antiperovskite Ti$_{3}$InN, biaxially strained by +2.4% in the (111) plane, cell otherwise fixed by PBEsol → energy difference ΔE with respect to the unstrained lattice 17.05 meV atom⁻¹, average in-plane stress (tensile positive) 7.788 GPa
YLuCl$_{2}$Br$_{4}$ in C2, biaxially strained by +1.5% in the (001) plane by r²SCAN+D3(BJ) → energy difference ΔE with respect to the unstrained lattice 1.580 meV atom⁻¹, average in-plane stress (tensile positive) 0.597 GPa
33R-SiC in R3m, +1.2% biaxial strain in the (10-10) plane by PET-OMAD-S (machine-learned potential) → energy difference ΔE with respect to the unstrained lattice 4.766 meV atom⁻¹, average in-plane stress (tensile positive) 6.022 GPa
RhCo7 in P-6m2, -2.4% biaxial strain in the (11-20) plane by PET-OMat-S (machine-learned potential) → energy difference ΔE with respect to the unstrained lattice 11.07 meV atom⁻¹, average in-plane stress (tensile positive) -4.781 GPa
zinc gallium selenide (ZnGa$_{2}$Se$_{4}$) in Fd$\bar{3}$m, uniaxial strain ε = -1.5% along [110] by r2SCAN → energy difference ΔE with respect to the unstrained lattice 1.304 meV atom⁻¹, σ$_{uniaxial}$ (tensile > 0) -1.245 GPa
ilmenite-type ZnSiO3 in R-3, +2% biaxial strain in the (10-10) plane by PET-MAD-S 1.6 (machine-learned potential) → energy difference ΔE with respect to the unstrained lattice 7.671 meV atom⁻¹, average in-plane stress (tensile positive) 6.253 GPa
Cd$_{3}$SnTe$_{4}$ in Pm$\bar{3}$m, +0.75% [110]/[001] shear strain by CHGNet 0.3.0 (machine-learned potential) → energy difference ΔE with respect to the unstrained lattice 0.039 meV atom⁻¹, stress in shear 0.054 GPa
Cu2NbVO6 in R3, -4.5% uniaxial strain along [0001] by r2SCAN → energy difference ΔE with respect to the unstrained lattice 10.57 meV atom⁻¹, σ$_{uniaxial}$ (tensile > 0) -6.791 GPa
ordered Si$_{0.375}$Ge$_{0.625}$ in R3m, biaxially strained by +3% in the (0001) plane, cell otherwise fixed by PBEsol → energy difference ΔE with respect to the unstrained lattice 22.04 meV atom⁻¹, average in-plane stress (tensile positive) 5.166 GPa
MoCoNi2Si5 in Imm2, -2% biaxial strain in the (100) plane by PET-OMat-S (machine-learned potential) → energy difference ΔE with respect to the unstrained lattice 8.294 meV atom⁻¹, average in-plane stress (tensile positive) -4.928 GPa
LaBi$_{2}$O$_{4}$Cl in P4/mmm, biaxially strained by +1% in the (001) plane by CHGNet 0.3.0 (machine-learned potential) → energy difference ΔE with respect to the unstrained lattice 1.730 meV atom⁻¹, average in-plane stress (tensile positive) 1.469 GPa
SnZrO3 in P4mm, +1% uniaxial strain along [110], other dimensions held by MACE-MPA-0+D3(BJ) (machine-learned potential) → energy difference ΔE with respect to the unstrained lattice 0.853 meV atom⁻¹, σ$_{uniaxial}$ (tensile > 0) 1.826 GPa
ordered Mg$_{0.2}$Hg$_{0.8}$S$_{0.4}$Se$_{0.6}$ in R3m, biaxially strained by -1.5% in the (0001) plane by SevenNet-0 (machine-learned potential) → energy difference ΔE with respect to the unstrained lattice 2.786 meV atom⁻¹, average in-plane stress (tensile positive) -1.042 GPa
MoCuAl$_{2}$ in P4/mmm, biaxially strained by -1.2% in the (100) plane by PET-MAD-S 1.6 (machine-learned potential) → energy difference ΔE with respect to the unstrained lattice 2.808 meV atom⁻¹, average in-plane stress (tensile positive) -2.957 GPa
Ga$_{2}$AlPAs$_{2}$ in Imm2, biaxially strained by -3% in the (010) plane by GFN1-xTB (tight binding) → energy difference ΔE with respect to the unstrained lattice 16.27 meV atom⁻¹, average in-plane stress (tensile positive) -3.873 GPa
Fe3Al2 in Fdd2, -2.4% biaxial strain in the (010) plane by PET-OMat-S (machine-learned potential) → energy difference ΔE with respect to the unstrained lattice 13.52 meV atom⁻¹, average in-plane stress (tensile positive) -7.471 GPa